Computed values

Calculations on the gas-phase reaction ZnH(NiPr2) → ZnH(NHiPr) + propene with ωB97M-V//PBE0-D3(BJ) (remark: not checked against measurements) yield a HTS − H_reactants at 298 K, single step of 262.5 kJ mol⁻¹, a Δ‡G (one step, 298 K, 1 bar) of 263 kJ mol⁻¹, a Δ‡G (one step, 500 K, 1 bar) of 262 kJ mol⁻¹ and a Δ‡G (one step, 700 K, 1 bar) of 262 kJ mol⁻¹. Calculations on the gas-phase reaction TiCl3(NEtMe) → TiCl3(NHMe) + C2H4 with PBE0-D3(BJ) (remark: not checked against measurements) yield a HTS − H_reactants at 298 K, single step of 292.6 kJ mol⁻¹ and an entropy of activation at 298 K and 1 bar (one step) of 7 J/(mol K). Calculations on the gas-phase reaction TaF4(OiPr) → TaHF4 + Me2CO with ωB97M(2)//ωB97M-V (remark: not checked against measurements; the saddle lies below the separated products) yield a HTS − H_reactants at 298 K, single step of 161.0 kJ mol⁻¹. Calculations on the gas-phase reaction Te(OEt)2 → TeH(OEt) + MeCHO with ωB97M-V//PBE0-D3(BJ) (remark: not checked against measurements) yield a HTS − H_reactants at 298 K, single step of 187.9 kJ mol⁻¹, a Δ‡G (one step, 298 K, 1 bar) of 187 kJ mol⁻¹, a Δ‡G (one step, 500 K, 1 bar) of 187 kJ mol⁻¹ and a Δ‡G (one step, 700 K, 1 bar) of 186 kJ mol⁻¹. Calculations on the gas-phase reaction RuO4 + cyclo[NHSiH2NHSiH2] → RuO3(cyclo[NSiH2NHSiH2])(OH) (second reactant: a molecular model of a silazane ring of two Si; surface modeled: silicon nitride) with PBE0-D3(BJ)//ωB97X-D3(BJ) (remark: not checked against measurements; a structure keeps a stray imaginary mode; spin-contaminated) yield a Δ‡H at 298 K (singlet PES, referenced to separated reactants) of 122.4 kJ mol⁻¹. Calculations on the gas-phase reaction SiH2Br2 + NH3 → SiHBr2(NH2) + H2 with ωB97M(2)//PBE0-D3(BJ) (remark: not checked against measurements; the barrier from the reactants' complex may be much higher) yield a ΔH^‡ at 298 K for one step, referenced to isolated reactants of 150.6 kJ mol⁻¹. With ωB97M-V//PBE0-D3(BJ), we obtain for the gas-phase reaction AsH2(NEt2) → AsH3 + EtN=CHMe (remark: not checked against measurements) a HTS − H_reactants at 298 K, single step of 322.6 kJ mol⁻¹, a Δ‡G (one step, 298 K, 1 bar) of 326 kJ mol⁻¹, a Δ‡G (one step, 500 K, 1 bar) of 327 kJ mol⁻¹ and a Δ‡G (one step, 700 K, 1 bar) of 328 kJ mol⁻¹. Calculations on the gas-phase oxidative addition Ru(acac)2(CO) + HCl → RuH(acac)2Cl(CO) (acac: acetylacetonate) with r2SCAN-D4//ωB97X-D3(BJ) (remark: the same calculation in ωB97M-V missed its lab check on activation energies) yield a Δ‡H at 298 K (singlet PES, referenced to separated reactants) of 17.7 kJ mol⁻¹. With PBE0-D3(BJ)//ωB97X-D3(BJ), we obtain for the insertion SiHCl3(g) + SiF2(g) → SiHF2SiCl3(g) (remark: the same calculation in ωB97M-V missed its lab check on activation energies) a Δ‡H at 298 K (singlet PES, referenced to separated reactants) of 93.6 kJ mol⁻¹. Calculations on the gas-phase reaction ScEt3 → ScHEt2 + C2H4 with PBE0-D3(BJ) (remark: not checked against measurements; the saddle lies below the separated products) yield a HTS − H_reactants at 298 K, single step of 80.7 kJ mol⁻¹ and an entropy of activation at 298 K and 1 bar (one step) of -24 J/(mol K). Calculations on the gas-phase reaction ScMe3 + NH3 → ScMe2(NH2) + CH4 with r2SCAN-D4//PBE0-D3(BJ) (remark: not checked against measurements; the reactants first form a complex; the barrier from the reactants' complex may be much higher) yield a ΔH^‡ at 298 K for one step, referenced to isolated reactants of -78.7 kJ mol⁻¹. With ωB97M-V//ωB97X-D3(BJ), we obtain for the gas-phase protolysis SiHCl3 + HCl → SiCl4 + H2 (remark: this method missed its lab check on activation energies) a Δ‡H at 298 K (singlet PES, referenced to separated reactants) of 177.0 kJ mol⁻¹. Calculations on the gas-phase formation of Ga(NH2NH)(C2H5)2 and C2H6 from Ga(C2H5)3 and N2H4 by protonolysis with PBE0-D3(BJ)//ωB97X-D3(BJ) (remark: the same calculation in ωB97M-V missed its lab check on activation energies) yield a Δ‡H at 298 K (singlet PES, referenced to separated reactants) of 48.5 kJ mol⁻¹. With optB88-vdW//PBE0-D3(BJ), we obtain for the gas-phase reaction Al(CH3CH(CH2)CH3)2(MeCp) → AlH(CH3CH(CH2)CH3)(MeCp) + CH3C(CH2)CH3 (remark: the same calculation in ωB97M-V missed its lab check on main-group barriers) a transition-state enthalpy relative to reactants at 298 K, one step of 107.4 kJ mol⁻¹. Calculations on the gas-phase reaction WOCl4 + H2O → WOCl3(OH) + HCl with r2SCAN-D4//PBE0-D3(BJ) (remark: not checked against measurements; the barrier from the reactants' complex may be much higher) yield a ΔH^‡ at 298 K for one step, referenced to isolated reactants of 7.5 kJ mol⁻¹. Calculations on the gas-phase silylation Co(tmeda)Cl2 + SiH4 → Co(tmeda)(SiH3)Cl + HCl (tmeda: tetramethylethylenediamine) with ωB97M-V//ωB97X-D3(BJ) (remark: not checked against measurements) yield a ΔH‡(298 K) from separated reactants on the quartet surface of 159.7 kJ mol⁻¹. Calculations on the gas-phase reaction GaH2(SiH3) → GaH + SiH4 with ωB97M(2)//PBE0-D3(BJ) (remark: not checked against measurements) yield a HTS − H_reactants at 298 K, single step of 159.2 kJ mol⁻¹. Calculations on the gas-phase reaction InH2(OiPr) → InH3 + Me2CO with ωB97M(2)//PBE0-D3(BJ) (remark: not checked against measurements) yield a HTS − H_reactants at 298 K, single step of 97.9 kJ mol⁻¹. With PW6B95-D3(BJ)//ωB97X-D3(BJ), we obtain for the gas-phase reaction between AlF3 and atomic H yielding AlF2 and HF by abstraction (remark: the same calculation in ωB97M-V missed its lab check on activation energies; the saddle lies below the separated products) an activation enthalpy ΔH‡ at 298 K for the doublet pathway from isolated reactants of 70.1 kJ mol⁻¹. With CCSD(T)//ωB97X-D3(BJ), we obtain for the metathesis reaction Sn(CH3)4 + AlH3 → SnH(CH3)3 + AlH2(CH3) in the gas phase (remark: not checked against measurements; its basis overbinds saddles with such heavy atoms, so the barrier is probably too low) a Δ‡H at 298 K (singlet PES, referenced to separated reactants) of 23.6 kJ mol⁻¹. Calculations on the gas-phase reaction vtms → Si(CH2)(CH3)(CHCH2) + CH4 (vtms: vinyltrimethylsilane, SiC5H12) with ωB97M-V//PBE0-D3(BJ) (remark: this method missed its lab check on main-group barriers) yield a transition-state enthalpy relative to reactants at 298 K, one step of 367.7 kJ mol⁻¹. With PW6B95-D3(BJ)//ωB97X-D3(BJ), we obtain for the gas-phase oxidative addition Rh(CH2CHCH2)(CO)2 + HCl → RhH(CH2CHCH2)Cl(CO)2 (remark: the same calculation in ωB97M-V missed its lab check on activation energies) a Δ‡H at 298 K (singlet PES, referenced to separated reactants) of 59.5 kJ mol⁻¹. With PBE0-D3(BJ)//ωB97X-D3(BJ), we obtain for the gas-phase reaction MoCl5 + C6H5OH → Mo(OC6H5)Cl4 + HCl (second reactant: a molecular model of a phenolic hydroxyl; surface modeled: an oxidised carbon mask, or a resist) (remark: not checked against measurements) an activation enthalpy ΔH‡ at 298 K for the doublet pathway from isolated reactants of 4.2 kJ mol⁻¹. Calculations on the gas-phase reaction HfCpCl3 + HOSiH2OSiH2OH → Hf(OSiH2OSiH2OH)CpCl2 + HCl (second reactant: a molecular model of a pair of neighbouring silanols; surface modeled: silica) with PBE0-D3(BJ)//ωB97X-D3(BJ) (remark: not checked against measurements; the saddle lies below the separated products; a proton relay through the neighboring OH wasn't searched, and can be far lower; another of the model's groups binds in the highest saddle, which may lie too low) yield a Δ‡H at 298 K (singlet PES, referenced to separated reactants) of -32.4 kJ mol⁻¹. With PBE0-D3(BJ), we obtain for the gas-phase reaction BiH2(hmds) → BiH + SiMe3(NHSiMe3) (hmds: bis(trimethylsilyl)amido) (remark: not checked against measurements; the products need a change of spin) a HTS − H_reactants at 298 K, single step of 133.7 kJ mol⁻¹ and an entropy of activation at 298 K and 1 bar (one step) of 2 J/(mol K). Calculations on the gas-phase reaction SeH(NH2) → Se + NH3 with PBE0-D3(BJ) (remark: not checked against measurements; the products need a change of spin) yield a HTS − H_reactants at 298 K, single step of 150.9 kJ mol⁻¹ and an entropy of activation at 298 K and 1 bar (one step) of -1 J/(mol K). Calculations on the gas-phase reaction HfCpCl3 + Si(OOH)(OSiH3)3 → Hf(OOSi(OSiH3)3)CpCl2 + HCl (second reactant: a molecular model of a hydroperoxide; surface modeled: silica) with ωB97M-V//ωB97X-D3(BJ) (remark: not checked against measurements; another of the model's groups binds in the highest saddle, which may lie too low) yield a Δ‡H at 298 K (singlet PES, referenced to separated reactants) of -20.0 kJ mol⁻¹. Calculations on the gas-phase reaction ZrCp2Cl2 + HF → ZrCpFCl2 + CpH with PBE0-D3(BJ) (remark: not checked against measurements; the barrier from the reactants' complex may be much higher) yield a ΔH^‡ at 298 K for one step, referenced to isolated reactants of 83.2 kJ mol⁻¹ and an entropy of activation at 298 K and 1 bar (elementary step, from separated reactants) of -147 J/(mol K). With ωB97M(2)//PBE0-D3(BJ), we obtain for the gas-phase reaction Mg(NEtMe)2 + NH3 → Mg(NH2)(NEtMe) + HNEtMe (remark: not checked against measurements; the saddle lies below the separated products; the reactants first form a complex; the barrier from the reactants' complex may be much higher) a ΔH^‡ at 298 K for one step, referenced to isolated reactants of -50.7 kJ mol⁻¹. With PBE0-D3(BJ)//ωB97X-D3(BJ), we obtain for the gas-phase protolysis SiH3N(CH3)2 + HCOOH → SiH3OCHO + HN(CH3)2 (remark: the same calculation in ωB97M-V missed its lab check on activation energies; the saddle lies below the separated products) a Δ‡H at 298 K (singlet PES, referenced to separated reactants) of -35.5 kJ mol⁻¹. Calculations on the gas-phase reaction CrCp2 + H2O → CrCp(OH) + CpH with r2SCAN-D4//PBE0-D3(BJ) (remark: not checked against measurements; the saddle lies below the separated products; a ground state's spin is unsure; the products need a change of spin; the barrier from the reactants' complex may be much higher) yield a ΔH^‡ at 298 K for one step, referenced to isolated reactants of 104.1 kJ mol⁻¹. With ωB97M(2)//PBE0-D3(BJ), we obtain for the gas-phase reaction Al(iPr-amd)Cl2 → Al(CH3)Cl2 + CH3CH(CH3)NC(CH3)NCHCH3 (iPr-amd: N,N'-diisopropylacetamidinate) (remark: the same calculation in ωB97M-V missed its lab check on main-group barriers; the saddle lies below the separated products; a bond opens before this saddle, over an unknown barrier) a transition-state enthalpy relative to reactants at 298 K, one step of 258.2 kJ mol⁻¹.